DFT results

* Pnma GeSe(100) on Fm-3m BaF2(111): r2SCAN+rVV10 work of separation W_sep 0.34 J/m², shortest interfacial contact distance 2.61 Å, interfacial dipole 0.45 eV
* Lu3Si5 on GaAs(001): r²SCAN γ_int 0.22 J/m²